Calculated properties

orthorhombic GdScO$_3$, uniaxial [010] strain of +1.6% by DFT (PBEsol) → first-shell Gd bond distance (max.) 2.910 Å, mean transverse normal strain -0.423 %